Computed values

gaseous VO(OH)2⁺, singlet, cation of: dihydroxooxovanadium by ωB97X-D3(BJ) => zero-point vibrational energy 0.851 eV, lowest harmonic vibrational wavenumber 186 cm-1, highest vibrational frequency in the harmonic approximation 3783 cm-1
hydroxylated (0001) surface of α-Al2O3 with a bridging OH density of 15.3 nm⁻², F atom (in HF, which has no bond to the surface; bonded to H; accepting 2 H bonds from O, donating an H bond to O) of reacted F2 (split into F (on O) and HF (with H from the slab, with no bond to the surface)), at a coverage of 0.73/nm² by HSE06 ΔSCF on r2SCAN+rVV10 geometries (remark: its lab check passed, but had no case like this; other products may be lower) => F 1s core-level binding energy (CLBE, from the surface's pre-adsorption vacuum level, aligned to one measured peak) 689.66 eV
the gas-phase dissociative electron attachment e⁻ + BaF2 → BaF + F⁻ by CCSD(T)//ωB97X-D3(BJ) (remark: not checked against measurements) => thermodynamic threshold energy at 0 K 2.65 eV
hydroxylated (-111) surface of monoclinic ZrO2, bearing 4.5 bridging OH groups per square nanometre, reaction O-Hf(C5H5)(NMe2)2* + H2O → O-Hf(C5H5)(NMe2)(OH)* + HNMe2 (co-reactant's ligand exchange; following O-H* + HfCp(NMe2)3 → O-Hf(C5H5)(NMe2)2* + HNMe2; the grafted Hf is bonded to two O of the surface), periodic surface cell, 1.33 nm² by transition-state theory on r2SCAN+rVV10 (remark: this method missed its lab check on barriers; a higher saddle may lie on the way; the barrier may be largely the molecule's release from another site) => log10 r (r in s⁻¹ per free site), from the gas phase at 1 Torr and 300 °C 4.8, log10 r (r in s⁻¹ per free site), from the gas phase at 1 Torr and 400 °C 4.3, log10 of the rate constant in s⁻¹ from the adsorbed state at 100 °C 2.2, log10 of the rate constant in s⁻¹ from the adsorbed state at 200 °C 4.4, log10 of the rate constant in s⁻¹ from the adsorbed state at 300 °C 5.8, log10 of the rate constant in s⁻¹ from the adsorbed state at 400 °C 6.8
clean Si(001)-2×1 at an in-plane strain of +3.0%, reaction C (adatom) + Si (top layer) → C (top layer) + Si (adatom) (incorporation of an adatom), periodic surface cell, 2.51 nm² by r2SCAN+rVV10 (remark: not checked against measurements) => ΔE of incorporation (negative = energetically favorable) -0.58 eV
ZrO2 in the antipolar Pbca structure with a cation-site Ce doping level of 18.8%, 0 GPa, Zr26Ce6O64 quasirandom supercell, single configuration by DFT (LDA) (remark: not checked against measurements) => ΔE vs. Pca2_1 0.7 meV per formula unit
diffusion of Al along the fcc Cu Σ5 (310)[001] symmetric tilt GB by RPBE (remark: the same calculation in r2SCAN missed its lab check) => Al_Cu–V_Cu pair migration barrier along [001] 0.49 eV, Al_Cu–V_Cu pair migration barrier along [1-30] 0.61 eV, migration energy of the Al interstitial or interstitialcy along [001] 0.41 eV
(10-10) face of AlN whose topmost Al atoms each carry one NH2 and whose topmost N atoms each carry one H, band of the N-H stretch of weakly hydrogen-bonded NH bonded to three Al (6 modes per cell), supercell cross-section 0.9 nm² by r2SCAN+rVV10 (remark: not checked against measurements) => infrared intensity per cell for polarization perpendicular to the surface 96 km/mol
Ge (Fd-3m) doped with 0.781 at.% substitutional Bi (3.4×10²⁰ cm⁻³), periodically repeated neutral dopants, lattice constants fixed at the undoped r2SCAN values, no SOC, L-point conduction band edge by DFT (r2SCAN) (remark: not checked against measurements; the sampled k-points may miss some valleys) => Fermi energy measured from the bottom of the conduction band 0.292 eV
HfO2:Ce (9.38 cat%) in the monoclinic P21/c phase, 0 GPa, Hf29Ce3O64 quasirandom supercell, single configuration by DFT (PBEsol) => average low-frequency dielectric constant at constant strain 19.6, lowest principal low-frequency permittivity at constant strain, electronic plus ionic 16.6, second-largest principal static permittivity at constant strain 20.1, highest principal static relative permittivity at constant strain 22.3
N_O defect in a-In-Ga-Zn-O with a cation ratio of In:Ga:Zn = 3:2:1, on O site, pre-defect bond distances 2.00 Å to Ga and 2.15/2.17/2.23 Å to In by DD-PBE0 (remark: a learned potential made the glass; not checked against measurements, and a related check on crystals missed; a single hole may be bound too weakly; one site in one model) => correlation energy U -0.09 eV
exchange reaction GaF3(g) + AlCl3(g) → GaClF2(g) + AlCl2F(g) by ωB97M-V//ωB97X-D3(BJ) (remark: not checked against measurements) => ΔH_rxn at 298 K -58.5 kJ mol⁻¹, Gibbs free energy of reaction at 100 °C and 1 bar -65.1 kJ mol⁻¹, Gibbs free energy of reaction at 200 °C and 1 bar -66.8 kJ mol⁻¹, Gibbs free energy of reaction at 300 °C and 1 bar -68.6 kJ mol⁻¹, Gibbs free energy of reaction at 400 °C and 1 bar -70.4 kJ mol⁻¹
wurtzite Al0.83Sc0.17N with Ga on 16.7% of the cation sites, stress-free, one quasi-random Al32Sc8Ga8N48 cell, uniform polarization reversal through the layered hexagonal structure by DFT (PBEsol) (remark: the same calculation in r2SCAN+rVV10 missed its lab check; real films switch at far lower fields) => intrinsic E_c from the steepest slope of the path (forward) 21.4 MV/cm, homogeneous-switching coercive field from the path's steepest slope, backward 21.2 MV/cm
SiI3OH adsorbed on the Si-terminated (10-11) surface of hexagonal MoSi2 by rev-vdW-DF2 (remark: this method missed its lab check on binding energies) => harmonic Gibbs free energy of adsorption at 10 Pa and 200 °C 0.60 eV, harmonic Gibbs free energy of adsorption at 10 Pa and 300 °C 0.89 eV, harmonic Gibbs free energy of adsorption at 10 Pa and 400 °C 1.17 eV
a-InGaO (In:Ga = 1:1), O atom (bonded to 3 Ga; 2.65 Å from the defect) at an O vacancy holding one H (charge +1; as H on metal; the missing O was bonded to 2 In and 2 Ga; nearest metals In at 2.2 Å, Ga at 2.4 Å, Ga at 2.4 Å, In at 2.8 Å and Ga at 3.4 Å) by DFT (r2SCAN) (remark: such values missed their lab check; a learned potential made the glass) => C_Q(¹⁷O) 4.25 MHz, η (EFG) 0.60
reaction Ru(Cp)* + H* → Ru* + CpH* on Al-terminated RuAl(100) by RPBE//rev-vdW-DF2 (remark: this method puts whole depositions too far uphill) => ΔE_rxn (species adsorbed separately) 1.49 eV
isolated system of one neutral rubidium atom and one neutral cadmium atom, lowest potential curve found, separated-atom asymptote set to zero by scalar-relativistic ωB97M-V (remark: not checked against measurements) => potential energy of interaction with the atoms 2.2 Å apart 3.769 eV, potential energy of interaction with the atoms 2.4 Å apart 2.299 eV, potential energy of interaction with the atoms 2.6 Å apart 1.358 eV, potential energy of interaction with the atoms 2.8 Å apart 0.761 eV, potential energy of interaction with the atoms 3 Å apart 0.393 eV, potential energy of interaction with the atoms 3.25 Å apart 0.134 eV
polar Pca2₁ phase of Hf0.5Zr0.5O2 with 6.25 cat.% Gd and compensating vacancies on 1.56% of O sites, (111) film, -3% epitaxial strain, one Hf15Zr15Gd2O63 SQS supercell by r2SCAN+rVV10 (remark: not checked against measurements) => average low-frequency dielectric constant at constant strain 22.9, film k value (static, out-of-plane, fixed strain) 23.8, average ion-clamped dielectric constant ε_∞ 4.85, clamped static relative permittivity along a (long axis) 19.2, constant-strain static dielectric constant, b-axis component 22.9, static k value along the polar c axis at fixed strain 26.6
Na adatom on free-standing graphene with a hexavacancy (one six-membered ring missing) whose 6 rim atoms are replaced by O, as adsorbed by r2SCAN+rVV10 (remark: the spin state depends on the k-mesh) => Hirshfeld atomic spin moment, Na 0.00 μB, net spin magnetization 0.65 μB
monocation [Ag(C2H7NO)(H2O)]⁺ in water solution, distorted T-shaped, singlet, ligand bound by 1 alcohol OH and 1 amine N, protonated at coordinated alcohol O; ligand, in any protonation state: ethanolamine by B3LYP-D4/C-PCM with no outer waters => harmonic wavenumber of the highest-frequency mode 3817 cm-1
α-AlF3(11-20), reaction AlH* + F* + H2(g) → AlH2* + HF(g) at a top Al atom (originally bonded to 5 F), 1.39 nm^2 surface supercell by HSE06-D3(BJ)//r2SCAN+rVV10 (remark: not checked against measurements) => reaction energy of the ligand uptake step 2.11 eV
gaseous WCp2, name: bis(cyclopentadienyl)tungsten by B2GP-PLYP-D3(BJ)//ωB97X-D3(BJ) (remark: not checked against measurements) => ionisation energy (vertical) 5.94 eV, IE_ad 5.86 eV, electron affinity (vertical) 0.47 eV, adiabatic electron affinity (AEA) 0.56 eV, VDE of the anion 0.49 eV
interstitial O in a stack of amorphous Al2O3 between TiN(001) electrodes, 1.9 Å from the electrode's outer plane at interface 1, 8.6×10¹³ per cm² by hybrid DFT (HSE06) (remark: one site in one model; the defect moves or rebonds away from this site; includes a wider rearrangement of the stack; not checked against measurements) => formation energy with the electron reservoir at the electrode Fermi level and O2 molecules as the atomic reservoir -5.04 eV
sublimation Y2(C4H14NSi2)6(s) → Y2(C4H14NSi2)6(g) (C4H14NSi2 has SMILES C[SiH](C)[N-][SiH](C)C), molecular solid crystallizing in P-1, primitive cell containing 2 formula units by rev-vdW-DF2 (remark: this method missed its lab check on differences between like compounds; this functional's sublimation energies depend on the pseudopotentials) => static sublimation energy without vibrational contributions 201.0 kJ mol⁻¹, solid-to-gas enthalpy change at 298 K 198.8 kJ mol⁻¹, static sublimation energy without molecular relaxation 218.4 kJ mol⁻¹, single-molecule energy change on optimisation in vacuo from the solid-state geometry -17.4 kJ mol⁻¹